{"formula": "ZrSiO4", "sg": "I41/amd", "case": "(110) surface, 7.0 Å film", "xc": "DFT-PBE", "ionization energy [eV]": 7.8}
{"formula": "α-ZnCl2", "case": "(110) surface plane, 9.7 Å film", "xc": "DFT-PBEsol", "ionization energy [eV]": 7.6}
{"formula": "ordered Hg0.5Zn0.5S", "sg": "P3m1", "case": "(11-20) surface plane, 7.9 Å film", "xc": "DFT-PBEsol", "ionization energy [eV]": 5.9}
{"formula": "CuBiOTe", "sg": "P4/nmm", "case": "(100) surface, 8.1 Å film", "xc": "DFT-PBE", "ionization energy [eV]": 3.8}
{"formula": "Cd2HgCl6", "case": "neutral Cd vacancy in a sheet, 27-atom cell", "xc": "DFT-PBE", "ionization energy [eV]": 7.8}
{"formula": "cassiterite (SnO2)", "case": "(100) surface plane, 7.2 Å film", "experimental value": "SnO2 (P42/mnm): ionisation energy = 7.9 eV (valence band maximum relative to vacuum)", "xc": "DFT-PBE", "ionization energy [eV]": 8.0}
{"formula": "Zn2STe", "sg": "P3m1", "case": "(11-20) surface, 8.1 Å film", "xc": "DFT-PBE", "ionization energy [eV]": 5.4}
{"formula": "ScAl2N3", "sg": "P-3m1", "case": "(0001) surface, 12.7 Å film", "xc": "BLYP", "ionization energy [eV]": 3.6}